First-principles data

Calculations on Al2 As2 B1 P1 [No. 119] with PBEsol yield a lowest Γ-point phonon frequency excluding acoustic modes (imaginary reported as negative) of 102.7 1/cm.
With PBEsol, we obtain for TaZrCrRu intermetallic [No. 99] a lowest Γ-point phonon frequency excluding acoustic modes (imaginary reported as negative) of 107.0 1/cm.
Calculations on SrCd2Bi2 intermetallic [No. 164] with PET-MAD-S 1.6 (machine-learned potential) yield a lowest Γ-point phonon frequency excluding acoustic modes (imaginary reported as negative) of 36.06 1/cm.
With r2SCAN, we obtain for Cu2Al3 intermetallic [No. 164] (+2% uniaxial strain along [11-20]) a lowest Γ-point phonon frequency excluding acoustic modes (imaginary reported as negative) of 116.7 1/cm.
With r2SCAN, we obtain for CsLiSnBr4Cl2 [C2] (-2% biaxial strain in the (001) plane) a lowest Γ-point phonon frequency excluding acoustic modes (imaginary reported as negative) of 28.39 1/cm.
With PBEsol, we obtain for the sodium gallium arsenide NaGaAs [No. 12] (at 3 GPa) a lowest Γ-point phonon frequency excluding acoustic modes (imaginary reported as negative) of 77.50 1/cm.
With PBEsol, we obtain for As1 Cd1 Se1 Tl1 [No. 160] a lowest Γ-point phonon frequency excluding acoustic modes (imaginary reported as negative) of 29.81 1/cm.
With PBEsol, we obtain for Ag2PdSn [Amm2] a lowest Γ-point phonon frequency excluding acoustic modes (imaginary reported as negative) of -50.45 1/cm.
Calculations on As2 S1 Se2 [No. 166] (-3% biaxial strain in the (0001) plane) with vdW-DF-cx yield a lowest Γ-point phonon frequency excluding acoustic modes (imaginary reported as negative) of 65.35 1/cm.
With PET-OMAD-S (machine-learned potential), we obtain for TiRuCN [R-3m] a lowest Γ-point phonon frequency excluding acoustic modes (imaginary reported as negative) of -159.9 1/cm.
With r2SCAN, we obtain for F1 Rb3 Te1 [No. 221] (+2% biaxial strain in the (001) plane) a lowest Γ-point phonon frequency excluding acoustic modes (imaginary reported as negative) of 44.69 1/cm.
Calculations on the titanium vanadium carbide TiVC2 [No. 160] with PBEsol yield a lowest Γ-point phonon frequency excluding acoustic modes (imaginary reported as negative) of 247.4 1/cm.